DFT results

GaHg2CuTe2S2 (space group C2) by r2SCAN -> energy relative to the composition-weighted average of CuHg2GaS4 and CuHg2GaTe4 in their I-42m forms 20.64 meV per atom
GaHg2CuTe3S (space group Cm) by PBEsol -> energy relative to the composition-weighted average of CuHg2GaS4 and CuHg2GaTe4 in their I-42m forms 17.62 meV per atom